r2SCAN predicts that R3m InGaZnO₄ with Ta substituted for 4% of the Ga atoms (4.9×10²⁰ cm⁻³) (ordered uncharged dopants in a crystal with separate gallium and zinc layers, r2SCAN-optimized lattice of the undoped material, spin-orbit effects ignored) (remark: the same calculation in HSE06 missed its lab check) has a shift of the absorption onset to higher energy on filling the rigid bands of the undoped host with as many electrons of 1.141 eV, an optical effective mass m*_opt from rigidly filling the undoped host's conduction band with as many electrons of 0.415 m0 and an unscreened intraband plasma energy ħω_p of the dopant-free host with the Fermi level rigidly shifted to the same electron density of 1.81 eV.

LAK on r²SCAN geometries predicts that Zn₂SnO₄ (P₄₁₂₂):Sb_Sn 25%, 3.1×10²¹ cm⁻³ (neutral dopants in a periodic supercell, undoped r2SCAN lattice parameters, without SOC) (remark: the same calculation in HSE06 missed its lab check) has a shift of the absorption onset to higher energy on filling the rigid bands of the undoped host with as many electrons of 1.902 eV, an optical effective mass m*_opt from rigidly filling the undoped host's conduction band with as many electrons of 0.575 m0 and an unscreened intraband plasma energy ħω_p of the dopant-free host with the Fermi level rigidly shifted to the same electron density of 2.72 eV.

LAK on r²SCAN geometries predicts that InGaZnO4 (R3m) with Tl on 6.25% of the Zn sites (7.7×10²⁰ cm⁻³) (crystal with Ga and Zn in separate layers, periodic array of neutral dopants, at the undoped r2SCAN lattice, no spin-orbit coupling) (remark: the same calculation in HSE06 missed its lab check) has a shift of the absorption onset to higher energy on filling the rigid bands of the undoped host with as many electrons of 0.979 eV, an optical effective mass m*_opt from rigidly filling the undoped host's conduction band with as many electrons of 0.394 m0 and an unscreened intraband plasma energy ħω_p of the dopant-free host with the Fermi level rigidly shifted to the same electron density of 1.64 eV.

LAK on r²SCAN geometries predicts that Pmc21 MgZnO₂ doped with 2.6×10^21 cm^-3 Ce on Zn sites (12.5% substitution) (ordered alloy phase, periodic dopants in the neutral charge state, undoped r2SCAN lattice vectors, spin-orbit effects omitted) (remark: the same calculation in HSE06 missed its lab check) has a shift of the absorption onset to higher energy on filling the rigid bands of the undoped host with as many electrons of 1.577 eV, an optical effective mass m*_opt from rigidly filling the undoped host's conduction band with as many electrons of 0.596 m0 and an unscreened intraband plasma energy ħω_p of the dopant-free host with the Fermi level rigidly shifted to the same electron density of 2.47 eV.

LAK on r²SCAN+rVV10 geometries predicts that Cd-substituted γ-InSe (R3m, 3.12% Cd on the In site, 5.3×10²⁰ cm⁻³) (3D bulk layered phase, charge-neutral ordered dopants, site bonded to 3 Se and 1 In, lower half of its layer along z, undoped r2SCAN+rVV10 cell, 3m dopant site, no spin-orbit) (remark: the same calculation in HSE06 missed its lab check; another form is close in energy, and other methods may prefer it) has an increase in the optical gap ΔEg,opt of 0.551 eV, a hole optical mass of 0.573 m0 and a ħω_p of 1.13 eV.

HSE06 on r²SCAN geometries gives the P-4m2 phase of GaAlAs₂ in which sulfur substitutes for 6.25% of the arsenic atoms (1.4×10²¹ dopants per cm³) (ordered alloy phase, periodic dopants in the neutral charge state, undoped r2SCAN lattice vectors, spin-orbit effects omitted) (remark: this method missed its lab check) a shift of the absorption onset to higher energy on filling the rigid bands of the undoped host with as many electrons of 0.486 eV, an optical effective mass m*_opt from rigidly filling the undoped host's conduction band with as many electrons of 0.356 m0 and an unscreened intraband plasma energy ħω_p of the dopant-free host with the Fermi level rigidly shifted to the same electron density of 2.30 eV.

TASK on r²SCAN geometries predicts that ZnO (P63mc) with V on 6.25% of the Zn sites (2.6×10²¹ cm⁻³) (periodic array of neutral dopants, at the undoped r2SCAN lattice, no spin-orbit coupling) (remark: the same calculation in HSE06 missed its lab check; dopant states pin the Fermi level, so the carrier count is an estimate) has a shift of the absorption onset to higher energy on filling the rigid bands of the undoped host with as many electrons of 1.671 eV, an optical effective mass m*_opt from rigidly filling the undoped host's conduction band with as many electrons of 0.519 m0 and an unscreened intraband plasma energy ħω_p of the dopant-free host with the Fermi level rigidly shifted to the same electron density of 2.28 eV.

r2SCAN predicts that InSb:Zn (F-43m, N_Zn = 4.5×10²⁰ cm⁻³, 3.12% of In sites) (periodic dopant array, charge state q = 0, cell fixed to the undoped r2SCAN+rVV10 lattice, no SOC) (remark: the same calculation in HSE06 missed its lab check) has an optical bandgap increase with EF lowered rigidly in the undoped host bands to give the same hole count of 0.404 eV, an optical m* (undoped host, RBA, same hole density p) of 0.375 m0 and an unscreened Drude plasma frequency of the pure host with equivalent rigid-band hole doping of 1.29 eV.

HSE06 on r²SCAN geometries gives InSb (F-43m) with Te on 3.12% of the Sb sites (4.5×10²⁰ cm⁻³) (periodic array of neutral dopants, at the undoped r2SCAN+rVV10 lattice, no spin-orbit coupling) (remark: this method missed its lab check) a shift of the absorption onset to higher energy on filling the rigid bands of the undoped host with as many electrons of 1.046 eV, an optical effective mass m*_opt from rigidly filling the undoped host's conduction band with as many electrons of 0.177 m0 and an unscreened intraband plasma energy ħω_p of the dopant-free host with the Fermi level rigidly shifted to the same electron density of 1.87 eV.

HSE06 on r²SCAN geometries predicts that InGaZnO₄:Re (R3m, 11.1% substitution on the Zn site, [Re] = 1.4×10²¹ cm⁻³) (crystal with distinct Ga and Zn layers, neutral supercell doping, frozen undoped r2SCAN lattice, site point group 1, scalar-relativistic (no SOC)) (remark: this method missed its lab check; another form is close in energy, and other methods may prefer it) has a shift of the absorption onset to higher energy on filling the rigid bands of the undoped host with as many electrons of 1.341 eV, an optical effective mass m*_opt from rigidly filling the undoped host's conduction band with as many electrons of 0.455 m0 and an unscreened intraband plasma energy ħω_p of the dopant-free host with the Fermi level rigidly shifted to the same electron density of 2.03 eV.

HSE06 on r²SCAN geometries predicts that MgZnO2 (Pmc21) with Ga on 12.5% of the Mg sites (2.6×10²¹ cm⁻³) (ordered alloy, periodic array of neutral dopants, at the undoped r2SCAN lattice, no spin-orbit coupling) (remark: this method missed its lab check) has a shift of the absorption onset to higher energy on filling the rigid bands of the undoped host with as many electrons of 1.617 eV, an optical effective mass m*_opt from rigidly filling the undoped host's conduction band with as many electrons of 0.575 m0 and an unscreened intraband plasma energy ħω_p of the dopant-free host with the Fermi level rigidly shifted to the same electron density of 2.52 eV.

LAK on r²SCAN geometries predicts that heavily doped Ge (Fd-3m) with V substituting for 0.781% of the host atoms (3.4×10²⁰ cm⁻³) (neutral dopants on a regular lattice, r2SCAN cell of the dopant-free crystal, SOC off, L valley used for the CBM) (remark: the same calculation in HSE06 missed its lab check) has an increase in the optical gap ΔEg,opt of 0.391 eV, a hole optical mass of 0.322 m0 and a ħω_p of 1.21 eV.

LAK on r²SCAN geometries gives β-phase Ga₂O₃ (C2/m) doped on Ga sites to Ta/(Ta + Ga) = 2.5 at.% (9.5×10²⁰ Ta atoms/cm³) (neutral impurity under periodic boundary conditions, site surrounded by 6 O, site-symmetry group m (Cs), cell held at the undoped r2SCAN lattice, without spin-orbit coupling) (remark: the same calculation in HSE06 missed its lab check) a shift of the absorption onset to higher energy on filling the rigid bands of the undoped host with as many electrons of 1.027 eV, an optical effective mass m*_opt from rigidly filling the undoped host's conduction band with as many electrons of 0.427 m0 and an unscreened intraband plasma energy ħω_p of the dopant-free host with the Fermi level rigidly shifted to the same electron density of 1.75 eV.

TASK on r²SCAN geometries gives InP (F-43m) with Ca on 6.25% of the In sites (1.2×10²¹ cm⁻³) (periodic array of neutral dopants, at the undoped r2SCAN+rVV10 lattice, no spin-orbit coupling) (remark: the same calculation in HSE06 missed its lab check) an increase in the optical gap ΔEg,opt of 0.587 eV, a hole optical mass of 0.728 m0 and a ħω_p of 1.52 eV.

LAK on r²SCAN geometries gives InN (space group P6_3mc) doped with 8.9×10²⁰ cm⁻³ of Si replacing 2.78% of the In atoms (neutral dopants in a periodic supercell, undoped r2SCAN lattice parameters, without SOC) (remark: the same calculation in HSE06 missed its lab check) a shift of the absorption onset to higher energy on filling the rigid bands of the undoped host with as many electrons of 1.673 eV, an optical effective mass m*_opt from rigidly filling the undoped host's conduction band with as many electrons of 0.413 m0 and an unscreened intraband plasma energy ħω_p of the dopant-free host with the Fermi level rigidly shifted to the same electron density of 1.72 eV.

LAK on r²SCAN geometries predicts that AlN (space group P63mc) doped with 1.3×10²¹ cm⁻³ O (2.78% of the N sublattice) (neutral dopants in a periodic supercell, undoped r2SCAN lattice parameters, without SOC) (remark: the same calculation in HSE06 missed its lab check) has a shift of the absorption onset to higher energy on filling the rigid bands of the undoped host with as many electrons of 0.952 eV, an optical effective mass m*_opt from rigidly filling the undoped host's conduction band with as many electrons of 0.501 m0 and an unscreened intraband plasma energy ħω_p of the dopant-free host with the Fermi level rigidly shifted to the same electron density of 1.92 eV.